First-principles data

Crystal, Symmetry, System, Functional, Remark, Theoretical E_g [eV]
MgTaO3, Cmcm, -, LAK, -, 0.00
Mn2Ag2AsS6, C2/m, C2/m order with 67% unlike pairs, PBEsol+DMFT, not the ground state, 0.00